Computed values

Crystal & Space group & Case & Theory & Remark & Result \\
\hline
Cs3RbCd2Pb2 & Pm & neutral Cs vacancy (site 3 of 3), 32-atom cell, from the pure elements & DFT-HSE06 & doubtful: it includes the strain energy of another functional's geometry & E$_{form}$ 0.99 eV \\
ThPd2Ge2 & - & (100) film, about 8 Å thick, with Si for the outermost Ge & DFT-r2SCAN & - & density of states within about 0.2 eV of the Fermi energy 0.684 states/eV per atom \\
Ge$_{2}$N$_{8}$Si$_{3}$Sn & Pm & - & DFT (LDA) & - & calculated largest energy gap near the Fermi level 2.650 eV; calculated electronic gap between occupied and empty levels 2.650 eV \\
CdZn3S3Se & Cm & neutral O interstitial, 32-atom cell & r2SCAN+D3(BJ)-ATM & - & calculated largest energy gap near the Fermi level 2.113 eV; calculated electronic gap between occupied and empty levels 2.113 eV \\
ordered AlP$_{0.5}$As$_{0.5}$ & C222 & tin replacing arsenic (site 2 of 2), 1 in every 18 substituted & Hartree-Fock & doubtful & net spin magnetization integrated over the cell 1 μ_B; largest local magnetic moment (spin contribution) 0.208 μ_B \\
C$_{4}$Si$_{3}$Ta & P3m1 & - & DFT-r2SCAN & - & density of states within about 0.4 eV of the Fermi energy 0.240 states/eV per atom \\
Al$_{3}$Ni$_{2}$Pt$_{3}$ & P4mm & - & PET-OMat-S (machine-learned potential) & - & volume 14.0 Å³ per atom \\
Hf$_{4}$SSe$_{3}$Te$_{4}$ & Pm & neutral selenium vacancy (site 2 of 3), calculated in a cell of 24 atoms & r2SCAN+D3(BJ) & - & density of states within about 0.4 eV of the Fermi energy 0.305 states/eV per atom \\